According to PBEsol ΔSCF on r2SCAN+rVV10 geometries, an N atom (in a molecule with no bond to the surface; bonded to 2 H and C; donating an H bond to O) of intact adsorbed (3-aminopropyl)triethoxysilane on a-SiO2 with CH3 bonded to surface Si at 4.1 groups/nm² (at a coverage of 0.69/nm²) (remark: its lab check passed, but had no case like this; one small patch, and a learned potential made the glass) has a core-level N 1s binding energy (from the vacuum level of the adsorbate-free surface, calibrated to one measured line) of 403.33 eV.